Computed values

Calculations on RuNiSi2 (P21) with DFT (PBE) (remark: doubtful: it includes the strain energy of another functional's geometry) yield a ΔEf of -0.57 eV/atom.

With DFT (r2SCAN), we obtain for In6P2As3Sb (P3m1) a ΔEf of -0.12 eV/atom.

With PBE+D3(BJ), we obtain for WReS3Te (P3m1) a ΔEf of -0.42 eV/atom.

With DFT (PBE), we obtain for CuPt-ordered GaP0.5As0.5 (remark: doubtful: it includes the strain energy of another functional's geometry) a ΔEf of -0.37 eV/atom.

Calculations on Zn2SnGeO6 (R3) with DFT (PBEsol) (remark: doubtful: it includes the strain energy of another functional's geometry) yield a ΔEf of -1.59 eV/atom.

With DFT (PBE), we obtain for Pr6Fe4Pt13 (Im-3m) a ΔEf of -0.76 eV/atom.

Calculations on Ca3SiTe (P-6m2, #187) with r²SCAN+SOC yield a ΔEf of -0.90 eV/atom.

With DFT (r2SCAN), we obtain for ordered KCd0.5Zn0.5P (P-6m2, #187) a ΔEf of -0.50 eV/atom.

Calculations on Sr2ZrIrO6 (P4/mmm, #123) with SCAN (remark: doubtful: it includes the strain energy of another functional's geometry) yield a ΔEf of -2.69 eV/atom.

Calculations on magnesium peroxide (I41/amd, #141) with DFT (PBE) yield a ΔEf of -0.80 eV/atom. In experiments on MgO2 (Pa-3), the formation enthalpy is -148.9 kcal/mol (298 K).

With PBE+U, we obtain for weberite-type Ag2NiGaF7 a ΔEf of -2.17 eV/atom.

With DFT (PBEsol), we obtain for stannite-type silver zinc tin sulfide a ΔEf of -0.39 eV/atom.

With rSCAN, we obtain for PtPdGe2 (Pmc21, #26) a ΔEf of -0.45 eV/atom.

Calculations on ordered Sr0.5Ca0.5TiO3 (P4/mmm, #123) with SCAN (remark: doubtful: it includes the strain energy of another functional's geometry) yield a ΔEf of -3.51 eV/atom.

With PET-OMat-S (machine-learned potential), we obtain for cobalt monogermanide (R-3m, #166) a ΔEf of -0.01 eV/atom.

Calculations on K3NaFeCl6 (R-3m) with PET-OMat-S (machine-learned potential) yield a ΔEf of -1.71 eV/atom.

With SCAN, we obtain for KInHf2O6 (P4/mmm, #123) (remark: doubtful: it includes the strain energy of another functional's geometry) a ΔEf of -2.80 eV/atom.

With DFT (PBEsol), we obtain for ordered SrZr0.5Ti0.5O3 (P4/mmm, #123) a ΔEf of -3.28 eV/atom.

With DFT (PBE), we obtain for SiSb2O7 (P63/m, #176) a ΔEf of -1.50 eV/atom.

Calculations on BaCa2F6 (P-3m1, #164) with DFT (PBEsol) yield a ΔEf of -3.89 eV/atom.

With PBE+D3(BJ), we obtain for ReSTe (P63mc, #186) a ΔEf of -0.10 eV/atom.

With PET-OMAD-S (machine-learned potential), we obtain for CuIn (P4/mmm, #123) (optimized from a Cmmm geometry) a ΔEf of 0.13 eV/atom.

With DFT (PBEsol), we obtain for Cs2ZrCl3I3 (R3m, #160) a ΔEf of -1.77 eV/atom.

Calculations on Pd3Ni3GeSi2 (P-6, #174) with WC (remark: doubtful: it includes the strain energy of another functional's geometry) yield a ΔEf of -0.59 eV/atom.